Simulation summary

LDA (VWN) run on LuScCl4Br2 [C2, #5] (remark: doubtful: it includes the strain energy of another functional's geometry) finished: energy of mixing from ScCl2Br and LuCl2Br in the C2/m structure = 1.818 meV/atom